Computed values

| Compound | Space group | Case | Theory | Remark | Result |
|---|---|---|---|---|---|
| Fr4HgAsP | #11 | - | GGA-PBEsol | doubtful: it relaxed to a cell whose proportions differ from the given one's by over 8% | formation enthalpy -0.34 eV atom⁻¹ |
| CuAu-ordered CuInS2 | P-4m2 | Pd substituting for In, 1 in 8 | LDA | doubtful: the moment doesn't fit the electron count, so bands are partly filled on this k-mesh | calculated energy gap between occupied and unoccupied states 0.000 eV |
| Ti2Co2In(101) surface | #127 | 10.7 Å thick layer | HSE06 | - | electronic DOS in a window of about ±0.2 eV centered on the Fermi energy 0.489 states/eV per atom |
| Ca3TlN | #221 | neutral N-site vacancy (V_N), pure-element reservoirs, 40-atom supercell | r²SCAN | doubtful | formation enthalpy 1.53 eV |